- LiAuH₂(11-20) surface (space group R-3m, rhombohedral), 7.8-Å-thick slab: r²SCAN+D3(BJ)-ATM surface energy 0.54 J/m²
- La₂AuCu(100) surface (space group Pmn2₁, orthorhombic), 9.3-Å-thick slab: HSE06 (remark: doubtful: it includes the strain energy of another functional's geometry) surface energy 0.95 J/m²
- ScTiCo₂(110) surface (space group Fm-3m, cubic), 4.3-Å-thick slab: LDA (remark: doubtful: it includes the strain energy of another functional's geometry) surface energy 1.98 J/m²
- SrCa₂Cu₉(100) surface (space group C2/m, monoclinic), 12.6-Å-thick slab: optB88-vdW (remark: doubtful: it includes the strain energy of another functional's geometry) surface energy 1.23 J/m²
- HfMoSi₄(110) surface (space group P4/mmm, tetragonal), 9.1-Å-thick slab: LDA (remark: doubtful: it includes the strain energy of another functional's geometry) surface energy 2.06 J/m²
- Mn₂ZnC(10-10) surface (space group P6₃/mmc, hexagonal), 9.7-Å-thick slab: HSE06 (remark: doubtful: it includes the strain energy of another functional's geometry) surface energy 1.57 J/m²
- Mg2Cd3S5 (space group R-3m), (11-20) surface, 7.5 Å film: r2SCAN surface energy 0.78 J/m²
- CePdAl3 (space group I4mm), (100) surface, 10.6 Å film: PET-OMat-S (machine-learned potential) surface energy 1.22 J/m²
- In₃Te(110) surface (space group P4/mmm, tetragonal), 5.6-Å-thick slab: SevenNet-l3i5 (machine-learned potential) surface energy 0.18 J/m²
- BaIrRhP2 (space group I-4m2), (100) surface, 3.9 Å film: BLYP (remark: doubtful: it includes the strain energy of another functional's geometry) surface energy 0.64 J/m²
- Mn2Co3Si (space group Cmmm), (010) surface, 6.0 Å film: PET-OMat-S (machine-learned potential) surface energy 2.07 J/m²
- Hf2AlN (space group R-3m), (11-20) surface, 7.9 Å film: HSE06 (remark: doubtful: it includes the strain energy of another functional's geometry) surface energy 2.05 J/m²